Computed values

## reduced-density amorphous InGaZnO₄ (ρ = 5.53 g cm⁻³), O atom (neighbours Ga at 2.12 Å (which has 5 O), In at 2.12 Å (6 O), In at 2.17 Å (5 O), In at 2.18 Å (4 O); 3.75 Å from the defect) at an O vacancy with one H 2.6 Å away (charge 0; as H on metal; the missing O was bonded to 4 In; the metals nearest to the vacant site are In at 2.1 Å, In at 2.2 Å, In at 2.6 Å, In at 2.7 Å and Ga at 3.6 Å)
r²SCAN results
remark: a learned potential made the glass; this form is never the stable one in HSE06
l = 0 component of the spin population in the atom's PAW augmentation sphere: 0.004 electrons
np↑ − np↓ within the atomic PAW sphere: 0.053 electrons